- Cu2MnSe4 [P-3m1]: DFT (r2SCAN) site magnetic moment (max.) 3.93 μB, μ_0M_s 0.29 T, magnitude of the spin polarisation of the Fermi-level density of states 71 %, magnetic energy difference ΔE = E_other − E_FM (lowest-energy other order) 9 meV per magnetic atom
- metamunirite (NaVO3): DFT (r2SCAN) mass per unit volume 2.96 g cm⁻³, decomposition energy ΔE_d (compound minus competing phases) 10 meV/atom, E_coh 5.35 eV/atom [experiment: density 2.877 g/cm³ (β, metamunirite, synthetic, specific gravity)]